Calculated properties

* aqueous cleavage of the P-O bond of [PH(O)2-OPH(O)2]²⁻ by water, 3 further explicit waters, in pure water, associative path: LC-ωPBE-D3(BJ)/SMD//B3LYP-D4 (remark: this method missed its lab check; in ωB97M-V/SMD it lies below a neighboring minimum, so is no barrier from that side; continuum solvation is poor at so high a charge) Gibbs energy of the second transition state relative to the separated reactants (P-O breaks, 25 °C) 96.4 kJ/mol
* Si–N bond cleavage in Si(CH3)2(NH2)-NHSiH3 (a cluster model of SiCN) by HF together with H3O⁺ in aqueous solution, 3 further explicit waters, etchant at 1 mol/L, its parts already together, associative path: LC-ωPBE-D3(BJ)/SMD//B3LYP-D4 (remark: this method missed its lab check; in ωB97M-V/SMD it lies below a neighboring minimum, so is no barrier from that side) Gibbs energy of the second transition state relative to the separated reactants (H transfer, 25 °C) -47.0 kJ/mol
* Si–N bond cleavage in Si(NH2)3-NH2 (a silicon nitride cluster model) by OH⁻ with N(CH3)4⁺ in aqueous solution, 3 further explicit waters, etchant at 1 mol/L, its parts already together, associative path: ωB97M-V/C-PCM//B3LYP-D4 (remark: this method missed its lab check; in ωB97M-V/SMD it lies below a neighboring minimum, so is no barrier from that side) Gibbs energy of the second transition state relative to the separated reactants (H transfer, 25 °C) 46.9 kJ/mol
* Si–N bond cleavage in the silicon nitride cluster model Si(NHSiH3)2(OH)-NHSiH3 by HF with HCl in aqueous solution, 3 further explicit waters, etchant at 1 mol/L, its parts already together, associative path: ωB97M-V/SMD//B3LYP-D4 (remark: this method missed its lab check; in ωB97M-V/SMD it lies below a neighboring minimum, so is no barrier from that side) Gibbs energy of the second transition state relative to the separated reactants (H transfer, 25 °C) -17.5 kJ/mol
* aqueous-phase Si–N bond breaking by NH3 in silicon nitride modeled by the Si(OH)3-N(SiH3)2 cluster, 3 further explicit waters, etchant at 1 mol/L, associative path: r2SCAN-D4/SMD//B3LYP-D4 (remark: this method missed its lab check; in ωB97M-V/SMD it lies below a neighboring minimum, so is no barrier from that side) Gibbs energy of the second transition state relative to the separated reactants (Si-N breaks, 25 °C) 83.2 kJ/mol
* Si-Si dimer bond cleavage by aqueous HF2⁻ at SiH-Si in the H-terminated nine-atom Si(100) cage cluster model of silicon, 3 further explicit waters, etchant at 1 mol/L, associative path: LC-ωPBE-D3(BJ)/SMD//B3LYP-D4 (remark: this method missed its lab check; no saddle was found, so a constrained structure stands in for it) Gibbs energy of the second transition state relative to the separated reactants (Si-Si breaks, 25 °C) 96.7 kJ/mol
* the aqueous oxidation of the Ge-H bond of GeH(SiH3)(OH)-H (a cluster model of SiGe) by HO2⁻, 3 further explicit waters, etchant at 1 mol/L, multistep oxidation: ωB97M-V/C-PCM//B3LYP-D4 (remark: this method missed its lab check; probably too high, as this functional overestimates saddles with a long O-O bond) Gibbs energy of the second transition state relative to the separated reactants (H-O forms, Ge-H breaks and O-O breaks, 25 °C) 112.1 kJ/mol
* Si–Si bond cleavage by water in the presence of aqueous ethylenediamine in the Si model cluster Si(SiH3)F2-SiH3, 3 further explicit waters, etchant at 1 mol/L, associative path: PBE0-D3(BJ)/SMD//B3LYP-D4 (remark: this method missed its lab check; in ωB97M-V/SMD it lies below a neighboring minimum, so is no barrier from that side) Gibbs energy of the second transition state relative to the separated reactants (H transfer, 25 °C) -17.6 kJ/mol